DFT results

Task: estimate the r2SCAN shifted to the HSE06 gap result for RbCuMgF6 in Imma.
Answer: refractive index at 589 nm (along a) 1.58, refractive index at 589 nm (along b) 1.64 and refractive index at 589 nm (along c) 1.57

Task: estimate the r2SCAN+rVV10 shifted to the HSE06 gap result for IrF4 in P21/c.
Answer: refractive index at 589 nm (at 54° from c) 2.21, refractive index at 589 nm (along b) 3.22 and refractive index at 589 nm (at 25° from a) 2.95

Q: What does r2SCAN shifted to the HSE06 gap give for Na4Ru(NO2)6·H2O in C2/c, no. 15?
A: The refractive index at 589 nm (along b) is 1.82, the refractive index at 589 nm (at 37° from a) is 1.82 and the refractive index at 589 nm (at 32° from c) is 1.91.

As measured, MnS2 (hauerite, Pa-3) has a refractive index of 2.69 (single crystal, at 671 nm, lithium light).
Q: What does r2SCAN+rVV10 shifted to the HSE06 gap give for MnS2 in C2/m, no. 12?
A: The refractive index at 589 nm (along b) is 3.47, the refractive index at 589 nm (perpendicular to the ab plane) is 3.50 and the refractive index at 589 nm (along a) is 4.59.

Q: What does r2SCAN+rVV10 shifted to the HSE06 gap give for Br8PbTl6 in R-3, no. 148?
A: The refractive index at 589 nm (across c) is 2.34 and the refractive index at 589 nm (along c) is 2.35.

Task: estimate the r2SCAN shifted to the HSE06 gap result for ordered Cs0.5Li0.5YO2 in Cmcm, no. 63.
Answer: refractive index at 589 nm (along a) 1.93, refractive index at 589 nm (along b) 1.90 and refractive index at 589 nm (along c) 1.91

Q: What does r2SCAN+rVV10 shifted to the HSE06 gap give for H10O8S in P-42_1c, no. 114?
A: The refractive index at 589 nm (across c) is 1.49 and the refractive index at 589 nm (along c) is 1.45.

Task: estimate the r2SCAN+rVV10 shifted to the HSE06 gap result for C12H30N2O14 in P-1.
Answer: refractive index at 589 nm (at 36° from a) 1.50, refractive index at 589 nm (at 18° from c) 1.59 and refractive index at 589 nm (at 44° from b) 1.63

Q: What does r2SCAN shifted to the HSE06 gap give for B2CaO6Zr in R-3, no. 148?
A: The refractive index at 589 nm (across c) is 1.82 and the refractive index at 589 nm (along c) is 1.74.

Q: What does r2SCAN+U shifted to the HSE06 gap give for GaMgMnO4 in P4_122, no. 91?
A: The refractive index at 589 nm (across c) is 2.01 and the refractive index at 589 nm (along c) is 1.83.

Q: What does r2SCAN+U shifted to the HSE06 gap give for Br2CoF2K2 in C2/m, no. 12?
A: The refractive index at 589 nm (at 18° from a) is 1.62, the refractive index at 589 nm (at 13° from c) is 1.69 and the refractive index at 589 nm (along b) is 1.71.

Q: What does r2SCAN+rVV10 shifted to the HSE06 gap give for Br3I4Nb3Se in P3m1, no. 156?
A: The refractive index at 589 nm (across c) is 3.08 and the refractive index at 589 nm (along c) is 3.42.